We ran r2SCAN with semicore states on an O atom (bonded to 1 In, 1 Ga and 2 Zn at 1.89 to 2.41 Å) in a-InGaZnO$_4$ (low density, 4.75 g/cc) (defect-free, melt-quenched sample 6) (remark: such values missed their lab check; a learned potential made the glass) and found that its ¹⁷O C_Q is -2.87 MHz.